Q: What does PBEsol+D3 give for Mg2GeSn3O6 (Cm) (remark: doubtful: it includes the strain energy of another functional's geometry)?
A: The ΔH_f is -1.6 eV/atom.

Task: estimate the sX-LDA result for C16H30Si2 (P-1) (at 1 GPa).
Answer: theoretical smallest valence-to-conduction band gap at the same k-point 4.450 eV and harmonic average of the effective mass of holes over crystal directions 3.001 m₀

Task: estimate the DFT-LDA result for ordered Al₀.₅Ga₀.₅ (#166) (-0.5% equibiaxial strain in (0001)) (remark: doubtful: the k-mesh, or the interpolation on it, may be too coarse).
Answer: cell volume per atom 16 Å³ per atom

Task: estimate the PET-OMat-S (machine-learned potential) result for Rh₄NiAg₅ (#156) (remark: without LO-TO splitting).
Answer: ω_max(Γ) 251 cm⁻¹

Q: What does DFT (PBEsol) give for ordered Cd₀.₄Mg₀.₆Te₀.₁S₀.₃Se₀.₆ (#6)?
A: The ΔH_f is -0.9 eV/atom.

Q: What does GAM give for TiCoPtZn (#216) (remark: not the ground state)?
A: The net magnetization is 0.3 μB per atom.

Q: What does PET-OMAD-S (machine-learned potential) give for Cd2Sn4Se5Te (P3m1)?
A: The lowest Γ-point phonon frequency excluding acoustic modes (imaginary reported as negative) is 32.61 cm⁻¹.

Q: What does DFT-LDA give for ordered Mg₀.₇₅Zn₀.₁₂₅Cd₀.₁₂₅Pt (#65)?
A: The electronic DOS in a window of about ±0.4 eV centered on the Fermi energy is 0.223 states/eV per atom.

Task: estimate the HSE06+D3 result for F (fluorine) (#64) (under 6 GPa pressure).
Answer: cell volume per atom 11 Å³ per atom

Q: What does r2SCAN meta-GGA give for CrCoAl (#107)?
A: The cell volume per atom is 12 Å³ per atom.

Task: estimate the DFT (PBEsol) result for BaCrSe₃ (#221) (remark: not the ground state; without LO-TO splitting).
Answer: ω_max(Γ) 176 cm⁻¹

Q: What does DFT (PBEsol) give for Zr2MoGe2 (P4/mbm) (+2% biaxial strain in the (100) plane)?
A: The cell volume per atom is 18 Å³ per atom.